Within r²SCAN, HfRu2Si2 (I4/mmm) (on the lattice of HfNi2Si2) is found to have an ab-plane electron-phonon resistivity at room temperature of 17.57 uOhm cm, a phonon-induced electrical resistivity in the c direction at room temperature of 12.03 uOhm cm, an e-ph coupling constant of 0.528 and an electron mean free path λ (300 K) of 5.743 nm.